Q: What does DFT-HSE06 give for CuPbF$_{6}$ in P-1, triclinic?
A: The phonon mean free path at which the normalized cumulative κ$_{L}$ reaches 0.5 (BTE with HSE06, T = 300 K) is 11.5 nm and the HSE06-BTE ratio of four-phonon to total scattering for heat-conducting modes at T = 300 K is 18.0 %.